Calculated properties

Calculations on the reaction Ru(dmbd)(CO)3* → Ru(dmbd)(CO)2* + CO* on Ru(0001) precovered with 7.5 O per nm² (1.59 nm² cell, dmbd: 2,3-dimethylbutadiene) with optB88-vdW//rev-vdW-DF2 (remark: the same calculation in rev-vdW-DF2 missed its lab check on clean surfaces' barriers; an adsorbed state may be short-lived) yield an activation barrier from the adsorbed reactant of 0.25 eV.